an isolated pair of neutral Ta and Pt atoms, lowest electronic state found, head-on collision, by centre-of-mass energy by scalar-relativistic LDA (remark: not checked against measurements) -> r_min at 300 eV 0.990 Å, r_min at 1000 eV 0.765 Å, r_min at 3000 eV 0.581 Å
single gas-phase pair of neutral Tc and Ta atoms, lowest state found, impact parameter b = 0, vs. E_cm by scalar-relativistic Hartree-Fock (remark: not checked against measurements; lacks spin-orbit coupling, which matters here) -> r_min at 3 eV 1.837 Å, r_min at 10 eV 1.595 Å, r_min at 30 eV 1.383 Å, r_min at 100 eV 1.151 Å
single gas-phase pair of neutral K and Tl atoms, lowest state found, impact parameter b = 0, vs. E_cm by scalar-relativistic ωB97M-V (remark: not checked against measurements; lacks spin-orbit coupling, which matters here) -> r_min at 1 eV 2.441 Å, r_min at 3 eV 2.154 Å, r_min at 10 eV 1.803 Å, r_min at 30 eV 1.480 Å, r_min at 100 eV 1.148 Å
single gas-phase pair of neutral Au and Pb atoms, lowest state found, impact parameter b = 0, vs. E_cm by scalar-relativistic CCSD(T) (remark: not checked against measurements) -> r_min at 300 eV 1.068 Å
single gas-phase pair of neutral B and Si atoms, lowest state found, impact parameter b = 0, vs. E_cm by scalar-relativistic Hartree-Fock (remark: not checked against measurements) -> r_min at 1 eV 1.459 Å, r_min at 3 eV 1.384 Å, r_min at 10 eV 1.214 Å, r_min at 30 eV 0.952 Å, r_min at 100 eV 0.652 Å, r_min at 300 eV 0.4484 Å
an isolated pair of neutral Kr and Rh atoms, lowest electronic state found, head-on collision, by centre-of-mass energy by scalar-relativistic r²SCAN (remark: not checked against measurements) -> r_min at 1 eV 2.100 Å, r_min at 3 eV 1.903 Å, r_min at 10 eV 1.658 Å, r_min at 30 eV 1.408 Å, r_min at 100 eV 1.136 Å, r_min at 300 eV 0.902 Å
single gas-phase pair of neutral Li and V atoms, lowest state found, impact parameter b = 0, vs. E_cm by scalar-relativistic r²SCAN (remark: not checked against measurements) -> r_min at 300 eV 0.4179 Å, r_min at 1000 eV 0.2556 Å, r_min at 3000 eV 0.1415 Å
single gas-phase pair of neutral Ni and Cu atoms, lowest state found, impact parameter b = 0, vs. E_cm by scalar-relativistic PBE0 (remark: not checked against measurements) -> r_min at 1 eV 1.695 Å, r_min at 3 eV 1.592 Å, r_min at 10 eV 1.409 Å, r_min at 30 eV 1.203 Å, r_min at 100 eV 0.963 Å, r_min at 300 eV 0.746 Å
an isolated pair of neutral P and W atoms, lowest electronic state found, head-on collision, by centre-of-mass energy by scalar-relativistic ωB97M-V (remark: not checked against measurements) -> r_min at 1000 eV 0.571 Å, r_min at 3000 eV 0.4023 Å
single gas-phase pair of neutral C and Au atoms, lowest state found, impact parameter b = 0, vs. E_cm by scalar-relativistic r²SCAN (remark: not checked against measurements) -> r_min at 1000 eV 0.4525 Å, r_min at 3000 eV 0.3008 Å
single gas-phase pair of neutral As and Sb atoms, lowest state found, impact parameter b = 0, vs. E_cm by scalar-relativistic LDA (remark: not checked against measurements) -> r_min at 1000 eV 0.659 Å, r_min at 3000 eV 0.4676 Å
single gas-phase pair of neutral La and Au atoms, lowest state found, impact parameter b = 0, vs. E_cm by scalar-relativistic PBE0 (remark: not checked against measurements) -> r_min at 1 eV 2.024 Å, r_min at 3 eV 1.932 Å, r_min at 10 eV 1.751 Å, r_min at 30 eV 1.529 Å, r_min at 100 eV 1.265 Å, r_min at 300 eV 1.028 Å
single gas-phase pair of neutral Sb and Bi atoms, lowest state found, impact parameter b = 0, vs. E_cm by scalar-relativistic MP2 (remark: not checked against measurements) -> r_min at 300 eV 1.051 Å
an isolated pair of neutral As atoms, lowest electronic state found, head-on collision, by centre-of-mass energy by scalar-relativistic MP2 (remark: not checked against measurements) -> r_min at 1 eV 1.665 Å, r_min at 3 eV 1.609 Å, r_min at 10 eV 1.478 Å, r_min at 30 eV 1.288 Å, r_min at 100 eV 1.030 Å, r_min at 300 eV 0.808 Å
single gas-phase pair of neutral Na and Fe atoms, lowest state found, impact parameter b = 0, vs. E_cm by scalar-relativistic PBE0 (remark: not checked against measurements) -> r_min at 1 eV 1.914 Å, r_min at 3 eV 1.677 Å, r_min at 10 eV 1.382 Å, r_min at 30 eV 1.121 Å, r_min at 100 eV 0.855 Å, r_min at 300 eV 0.614 Å
single gas-phase pair of neutral Ne and Mn atoms, lowest state found, impact parameter b = 0, vs. E_cm by scalar-relativistic PBE0 (remark: not checked against measurements) -> r_min at 1 eV 1.990 Å, r_min at 3 eV 1.645 Å, r_min at 10 eV 1.354 Å, r_min at 30 eV 1.099 Å, r_min at 100 eV 0.818 Å, r_min at 300 eV 0.587 Å